Zr2TiMo3N6 (P312), neutral zirconium on the molybdenum site (ZrMo) (site 1 of 3), 36-atom supercell by hybrid DFT (HSE06) => density of states within about 0.4 eV of the Fermi level 0.239 states/eV per atom
LaCo (R-3m) by MS-PBEl => density of states within about 0.4 eV of the Fermi level 1.451 states/eV per atom
V3S4 (P63/m), Mn substituting for V, 1 in 12 by DFT (PBEsol) (remark: doubtful: it relaxed to a cell whose proportions differ from the given one's by over 8%) => density of states within about 0.4 eV of the Fermi level 0.579 states/eV per atom, spin polarisation near the Fermi level 2.92 %, net spin moment of the cell 1.032 μB, largest spin moment on one atom 1.163 μB
Ag2TeS (Pc), neutral Ag vacancy (next to 3 Ag, 1 S and 2 Te), 32-atom cell by DFT (LDA) => computed gap between filled and empty levels 0.000 eV
(101) Ta4GeSi surface (P4/mcc), film thickness 3.9 Å by DFT (PBEsol) => surface energy 2.5 J/m²
(001) β-LiSn surface, film thickness 4.3 Å by optPBE-vdW (remark: doubtful: it includes the strain energy of another functional's geometry) => surface energy 0.5 J/m²
HfAu4Ga, thin film exposing the (100) face, film thickness ca. 7 Å, Miller indices {110} referred to the underlying tetragonal lattice by hybrid DFT (HSE06) (remark: doubtful) => density of states within about 0.2 eV of the Fermi level 0.367 states/eV per atom
(110) half-Heusler MgPdSb surface (F-43m), film thickness 6.6 Å by hybrid DFT (HSE06) => density of states within about 0.2 eV of the Fermi level 0.583 states/eV per atom
La3Pd4 (R-3), neutral O interstitial, 28-atom cell, Pd-rich by DFT (r2SCAN) => formation energy -3.9 eV
Ga5Al2As2Sb5 (P1) by DFT (r2SCAN) => computed widest gap near the Fermi level 0.463 eV, computed gap between filled and empty levels 0.463 eV
AgCu8 (R-3), (10-11) surface, 3.8 Å film by SG4 (remark: doubtful) => work function 4.3 eV
VIr2Zn (P4/mmm) by DFT (r2SCAN) => density of states within about 0.4 eV of the Fermi level 0.689 states/eV per atom